r2SCAN on HSE06 geometries gives a substitutional lithium impurity (Li_C) in diamond (C) (charge -1, spin 1, about Cs symmetry) (remark: such values missed their lab check; not corrected for spin contamination; D's sign means little) a zero-field splitting D (spin-spin part only) of 2212 MHz and a size of the zero-field splitting E (spin-spin part only) of 716 MHz.
r2SCAN meta-GGA predicts that silicon-site iron (Fe_Si) in Si2N2O [No. 36] (net spin 5 μB at charge -1 and 4 μB at charge -2) (remark: such energies were too low in their lab check) has a vertical emission energy if radiative (electron capture at charge -1) of 0.66 eV, a vertical photoionization energy (electron release from charge -2) of 2.09 eV, a vertical emission energy if radiative (hole capture at charge -2) of 3.54 eV and a vertical photoionization energy (hole release from charge -1) of 4.97 eV.
r2SCAN+rVV10 on r2SCAN geometries predicts that cleavage along the (10-11) plane of VSi2 [No. 180] (C40 structure, a corrugated cut whose sides interlock by 0.03 Å, with Si outermost on both sides) (remark: not checked against measurements; r2SCAN probably overstates the clean faces' magnetism) has a relaxed work of separation (both faces together, in the 1×1 cell) of 4.82 J/m².
PBEsol at r2SCAN's lattice predicts that S on O's site in HfZrO4 [Pc] (polar orthorhombic phase, Hf and Zr in alternate (001) planes, charge +2, at a 3-fold site of O, C1 symmetry, atom: the defect's S, with 1 O, 2 Hf and 2 Zr as neighbours) has a single-atom (Einstein) wavenumber (stiffest axis, with all other atoms held) of 500 cm-1.
DFT-LDA gives polar orthorhombic (Pca21) HfO2 with Gd on 6.25% of the cation sites and compensating vacancies on 1.56% of the O sites (clamped to the polar phase's (111) plane at -2% biaxial strain, in its own lowest orientation, one quasi-random Hf30Gd2O63 cell) (remark: not checked against measurements) a shortest edge of the pseudocubic cell of 4.972 Å, a middle edge of the pseudocubic cell of 5.000 Å and a longest edge of the pseudocubic cell of 5.151 Å.
ωB97M-V/SMD//B3LYP-D4 gives the aqueous oxidation of the Si-P bond of SiH2(OH)-PH2 (a cluster model of phosphorus-doped silicon) by H2O2 (3 further explicit waters, etchant at 1 mol/L, multistep oxidation) (remark: this method missed its lab check) an electronic energy of the first intermediate relative to the separated reactants (adduct) of 17.8 kJ/mol and an electronic energy of the second transition state relative to the separated reactants (2 H transfers) of 27.5 kJ/mol.
HSE06 on r2SCAN geometries gives an In atom (bonded to 6 O; 3.93 Å from the defect) at an O vacancy (charge 0; the missing O was bonded to 3 Ga; nearest metals Ga at 1.5 Å, In at 2.2 Å, Ga at 2.8 Å, Ga at 2.9 Å and Ga at 3.4 Å) in amorphous In-Ga oxide (In:Ga = 1:2) (remark: such values missed their lab check, which had only other elements; a learned potential made the glass; the sign means little, as η is near 1) a quadrupole coupling C_Q of ¹¹⁵In of -147 MHz.
LAK on r2SCAN geometries gives an O atom (bonded to 2 Ga and 1 Zn; 3.96 Å from the defect) at interstitial H (charge +1; as a hydroxyl; nearest metals Ga at 2.4 Å, Zn at 2.6 Å, Ga at 2.7 Å, Zn at 2.9 Å and Ga at 3.1 Å) in a-GaZnO (Ga:Zn = 1:1) (remark: such values missed their lab check; a learned potential made the glass) a quadrupole coupling C_Q of ¹⁷O of 4.34 MHz.
DD-PBE0 gives an O vacancy holding one H in amorphous In-W oxide (In:W = 5:1) (mean over sites, Fermi level at the conduction band minimum, against ½O2 and ½H2) (remark: a learned potential made the glass; not checked against measurements; single trapped electrons weren't searched, and may be lower in hybrids) a formation energy (charge +1) of 3.63 eV.
HSE06 hybrid DFT gives silicon-site hafnium adjacent to oxygen-site nitrogen (Hf_Si–N_O) in α-quartz SiO2 (charge +2, spin 1/2, about C1 symmetry, nucleus: Hf with 5 O at 1.87 to 2.47 Å and 1 N at 2.15 Å, part of the defect, 2.15 Å from the atom with the most spin) a net spin on the atom (in its Voronoi cell) of 0.005 electrons, a net s spin on the atom (in its PAW sphere) of -0.001 electrons and a net d spin on the atom (in its PAW sphere) of 0.001 electrons.
HISS predicts that interstitial H near the interface of pseudomorphic Ge on Si(001) (6.8 Å into the Si from interface 1, bonded to 2 Si at charge +1, bonded to 1 Si at charge -1) (remark: one site in one model; the same calculation in HSE06 missed its lab check) has an effective correlation energy U (charge 0) of -0.28 eV.
optB88-vdW//rev-vdW-DF2 predicts that the reaction NH3* + Br* → NH2* + HBr* on the W(110) surface (remark: the same calculation in rev-vdW-DF2 missed its lab check; a lower path, on which other bonds change too, may exist) has an activation barrier from the separately adsorbed reactants of 1.87 eV.
r2SCAN + one-dimensional multiphonon theory with HSE06 coupling gives gallium-site gold (Au_Ga) in zinc-blende GaAs (net spin 2 μB at charge 0 and 1 μB at charge -1) (remark: the spin is unsure; from an extrapolated curve; other routes probably dominate; such values missed their lab check badly, and real capture can be far faster) a direct multiphonon capture cross-section at 300 K (hole capture at charge -1) of 1.1e-15 cm².
DFT (PBEsol) predicts that α-In2Se3-type monolayer Ga2Se2Te (Se-Ga-Te-Ga-Se, bottom to top) (in a form with sixfold metals and the middle anion off-centre, on the polar form's lattice) (remark: not checked against measurements; rough, as the gap is nearly or fully closed; the gap closes away from the polar form, so it's sensitive to the k-mesh; the polar form is unstable) has an energy relative to the polar form of 3.75 meV per 5-atom cell.
r2SCAN on r2SCAN+rVV10 geometries predicts that an N atom (bonded to 2 C and Hf; N-C 1.45 to 1.46 Å, N-Hf 2.06 Å) of intact adsorbed Hf(NEt2)4 on (2×2)-O/Ru(0001) (0.25 ML, hcp hollow) (coverage 0.57 per nm²) (remark: a charge-transfer final state, so the main line may lie higher) has a Bader charge of N (with the core hole, counting its charge) of -1.20 e and an adsorbate's gain of Bader electrons with the core hole (which overstates the charge transfer) of 0.57.
LAK on r2SCAN geometries predicts that an H atom (neighbours In at 1.76 Å (which has 5 O), Zn at 1.84 Å (4 O); nearest O at 2.27 and 2.52 Å) at an O vacancy holding one H (charge -1; as H on metal; the missing O was bonded to 3 In and 1 Zn; nearest metals In at 1.9 Å, In at 2.1 Å, In at 2.6 Å, Zn at 2.7 Å and In at 2.9 Å) in amorphous In-Zn oxide (In:Zn = 2:1) (remark: such values missed their lab check, which had only other elements; a learned potential made the glass; it may ionize in a larger cell; metals trap two of the electrons, and in HSE06 such forms are almost never as stable as charge +1) has a quadrupole coupling C_Q of ²H of 0.053 MHz and a field-gradient asymmetry η of 0.33.
HSE06 hybrid DFT gives N_O near the a-HfO2/a-InGaZn4O7 interface (5.5 Å into the amorphous HfO2 from interface 2, at a site bonded to 4 Hf) (remark: one site in one model; this method missed its lab check) an isotropic N-14 hyperfine coupling of the atom with the most spin (charge state 0) of 21.0 MHz.
harmonic transition-state theory on optB88-vdW//rev-vdW-DF2 predicts that the reaction cyclo[C(CH3)CCCHCH(O)]* + O* → cyclo[C(CH2)CCCHCH(O)]* + OH* on Ir(100) (remark: the same calculation in rev-vdW-DF2 missed its lab check on barriers) has a log10 of the forward rate constant in s⁻¹ (200 °C, per site at unit coverages) of 2.8, a log10 of the forward rate constant in s⁻¹ (300 °C, per site at unit coverages) of 4.6, a log10 of the forward rate constant in s⁻¹ (400 °C, per site at unit coverages) of 5.8 and a log10 of the backward rate constant in s⁻¹ (300 °C, per site at unit coverages) of 4.4.
HSE06 on r2SCAN+rVV10 geometries predicts that the 180° domain wall on (100) in polar orthorhombic (Pca21) Hf0.5Zr0.5O2 (with the tetragonal pattern kept and the polar layers shifted by half a cell, cations ordered in planes that alternate along a) (remark: not checked against measurements; no true barrier, as the top lies below an end in this method) has a barrier for the whole wall to move one step (with oxygen staying in its cation tetrahedron) of -3.3 mJ/m².
PBEsol ΔSCF on r2SCAN+rVV10 geometries predicts that a C atom (in C2H5; bonded to 3 H and C; one of 2 alike) of reacted GaEt3 (split into C2H5Ga (on N) and 2 × C2H5 (on Si)) on bare (0001) face of beta-Si3N4 (coverage 0.67 per nm²) (remark: its lab check passed, but had no case like this; the surface is metastable, as it has a lower form; other products may be lower) has a core-level C 1s binding energy (from the vacuum level of the adsorbate-free surface, calibrated to one measured line) of 290.15 eV.
r2SCAN ΔSCF on r2SCAN+rVV10 geometries gives a Si atom (bonded to H and 3 C) of intact adsorbed SiHMe3 on amorphous HfO2 surface at a coverage of 6.7 F atoms per nm² (coverage 0.84 per nm²) (remark: not checked against measurements; one small patch, and a learned potential made the glass; the surface is metastable, as it has a lower form) a core-level Si 2p3/2 binding-energy shift (relative to Si bonded to H and 3 C in gaseous SiHMe3) of 0.39 eV, an initial-state part of the Si 2p3/2 shift (relative to Si bonded to H and 3 C in gaseous SiHMe3) of 1.55 eV and a final-state (screening) part of the Si 2p3/2 shift (relative to Si bonded to H and 3 C in gaseous SiHMe3) of -1.16 eV.
LAK ΔSCF on r2SCAN geometries predicts that a metal with a share of the trapped electrons at interstitial H (charge -1; with two electrons trapped on metals) in a-InGaO (In:Ga = 3:1) (remark: not checked against measurements; a learned potential made the glass; without the cell's charged background, about 0.2 eV higher per unit of positive charge; some sites may ionize in a larger cell; some sites aren't minima in HSE06; some sites include a lasting rearrangement of the glass; most sites are probably less stable than at charge +1) has a core-level Ga 2p binding-energy shift (relative to its element's mean in the defect-free film, mean over 8 sites where that is Ga) of -0.50 eV, a core-level Ga 2p binding-energy shift (relative to its element's mean in the defect-free film, lowest of 8 sites where that is Ga) of -0.93 eV and a core-level Ga 2p binding-energy shift (relative to its element's mean in the defect-free film, highest of 8 sites where that is Ga) of -0.20 eV.
PBEsol on HSE06 geometries predicts that germanium-site mercury (Hg_Ge) in tetragonal GeO2 (charge -1, spin 1/2, about D2h symmetry, nucleus: Hg with 6 O at 2.09 to 2.15 Å, part of the defect and with the most spin) (remark: the isotropic part lacks core polarization) has an isotropic ¹⁹⁹Hg hyperfine coupling a of -599 MHz and an axial ¹⁹⁹Hg hyperfine coupling b (A∥ = a + 2b) of -171 MHz.
harmonic transition-state theory on rev-vdW-DF2 predicts that the reaction ZrHCp2Cl* + H* → ZrCp2Cl* + H2* on Al-terminated D023-ZrAl3(110) (remark: this method missed its lab check on barriers) has a log10 of the forward rate constant in s⁻¹ (200 °C, per site at unit coverages) of 1.4, a log10 of the forward rate constant in s⁻¹ (300 °C, per site at unit coverages) of 3.4, a log10 of the forward rate constant in s⁻¹ (400 °C, per site at unit coverages) of 4.9 and a log10 of the backward rate constant in s⁻¹ (300 °C, per site at unit coverages) of 5.9.